α-quartz SiO2 (P3221), C on Si's site next to F on O's site, charge 0, C1 symmetry / HSE06 at r2SCAN's lattice / ⟨d(C–O)⟩ over 3 O neighbors of the defect C: 1.356 Å / length of the defect's F-Si bond: 1.572 Å